Calculated properties

[r2SCAN-D4//ωB97X-D3(BJ)] gas-phase dissociative electron attachment e⁻ + ScEt2(NH2) → ScEt(NH2) + C2H5⁻ (remark: not checked against measurements): 0 K thermochemical threshold energy = 3.16 eV
[HSE06-D3(BJ)//r2SCAN+rVV10] NiCl₂(10-14) with one added NiCl₂ unit, reaction Ni* + 2 Cl* + 2 C2H6(g) → Ni(C2H5)2(g) + 2 HCl(g) at the added Ni atom (originally bonded to 4 Cl), 1.44 nm² surface cell (remark: r2SCAN+rVV10 missed its lab check on which materials etch): ΔE_overall per atom removed = 4.86 eV
[r²SCAN] Y diffusion along the coincidence interface between Rh (111) and the O-terminated (0001) face of α-quartz SiO₂, 13:4 surface unit cells, twist angle 13.9°, in-plane strain in SiO₂ of -1.5% and -1.5% (remark: this method missed its lab check; an idealized interface; metastable, as the host can rebuild around the defect; the defect probably lies lower away from the interface): energy of the Y interstitial/interstitialcy relative to the lowest-energy Y configuration there = 0.89 eV
[LAK on r2SCAN geometries] amorphous indium-zinc oxide (2:1 In:Zn), Zn atom (bonded to 4 O; 3.02 Å from the defect) at an O vacancy (charge +2; the missing O was bonded to 3 In; nearest metals In at 2.1 Å, In at 2.5 Å, In at 2.8 Å, Zn at 3.0 Å and Zn at 3.3 Å) (remark: such values missed their lab check; a learned potential made the glass; includes a lasting rearrangement of the glass): C_Q (e²qQ/h) of ⁶⁷Zn = 32.5 MHz